Within r2SCAN+rVV10, CsAgHfTe3 in P21/m is found to have a density of 6.58 g/cm³, an energy above competing phases of -3 meV/atom and a cohesive energy of 3.95 eV/atom.
Sc4Zr2SiN8 in C2/m was studied in DFT (r2SCAN), where its density equals 4.73 g/cm³, its energy above competing phases equals 207 meV/atom, its cohesive energy equals 6.42 eV/atom and its states at Fermi level equals 0.01 per eV per atom.
Mn3H13P7O17 in P1, no. 1 was studied in r2SCAN+U+rVV10, where its density equals 2.22 g/cm³ and its energy above competing phases equals 33 meV/atom.
Hf2Tl3BBi2 in P-3m1, no. 164 was studied in r2SCAN+rVV10, where its density equals 11.38 g/cm³, its cohesive energy equals 4.26 eV/atom and its states at Fermi level equals 0.448 per eV per atom.
Within r2SCAN+rVV10, Li2CdSnS4 (lithium cadmium tin sulfide) in C2/m, no. 12 is found to have a density of 3.36 g/cm³, an energy above competing phases of 40 meV/atom and a cohesive energy of 3.51 eV/atom.
ScNiB4 (scandium nickel boride) in Pbam, no. 55 was studied in DFT (r2SCAN), where its density equals 4.66 g/cm³, its energy above competing phases equals -29 meV/atom, its cohesive energy equals 6.18 eV/atom and its states at Fermi level equals 0.30 per eV per atom.
Within DFT (r2SCAN), Re2Ca2LiCsO10 in P4/nmm, no. 129 is found to have a density of 4.62 g/cm³, an energy above competing phases of 40 meV/atom and a cohesive energy of 5.46 eV/atom.
Bi3NaO3SICl in P21/m, no. 11 was studied in r2SCAN+rVV10, where its density equals 7.17 g/cm³, its energy above competing phases equals 14 meV/atom and its cohesive energy equals 3.62 eV/atom.